GaAuMg$_2$Se$_4$ (space group I-42m), (0 0 1) surface, terminated by a half layer of Mg over 2 Se / r²SCAN+rVV10 / surface energy: 0.60 J/m2
C-type dysprosia, B replacing O / r²SCAN with HSE06 band edges (remark: further charges may be stable) / emission width at 300 K (hole capture at charge +2): 0.58 eV
Sn$_2$Ba$_6$NF (space group Fm-3m), (1 1 1) surface, terminated by F over Ba$_3$Sn and, on the other side, terminated by Ba$_3$Sn over N / r²SCAN+rVV10 / mean surface energy: 0.65 J/m² / mean tensile surface stress averaged over directions: 0.2 N/m
ordered Mg$_{0.25}$Cd$_{0.75}$O (space group P-43m), In replacing Cd / DD-RSH-CAM / transition level above valence band (+1/0): 2.74 eV / transition level below conduction band (+1/0): 0.03 eV
Hf3Si2 (space group P4/mbm), (100) surface, ending in half a plane of Hf over Si / r²SCAN / outer atoms move out from slab middle (Hf): -0.14 Å
V$_2$InO$_5$ (space group Cmcm), (0 0 1) surface, terminated by O over VO / r²SCAN / work function: 5.29 eV
SrGd2O4 (space group Pnma), (001) surface, ending in O over O and Sr, from the bulk band edges / r²SCAN / electron affinity: 1.48 eV
PtGeSe (space group Pca21), O on Se's site, in the growth that favours it most / r²SCAN with HSE06 band edges / formation energy with Fermi level in mid gap: 1.56 eV
ScGa7N8 (space group Cm), Ga vacancy, site 4b at 0.34 0.25 0.17, in the growth that favours it most / r²SCAN with HSE06 band edges (remark: further charges may be stable) / formation energy with Fermi level in mid gap: 7.04 eV
LuB2C2 (space group P4/mbm), (001) surface, ending in half a plane of Lu over B2C2 / r²SCAN / work function: 3.64 eV
Fe$_4$YSi$_2$ (space group Pnnm), single Fe ↔ Si site swap, charge: 0 / r²SCAN / energy to exchange two nearby atoms: 1.59 eV
SrY2O4 (space group Pnma), interstitial Y / r²SCAN with HSE06 band edges (remark: further charges may be stable) / transition level above valence band (+3/+2): 4.48 eV / transition level below conduction band (+3/+2): 0.83 eV / transition level above valence band (+2/0): 4.61 eV / transition level below conduction band (+2/0): 0.70 eV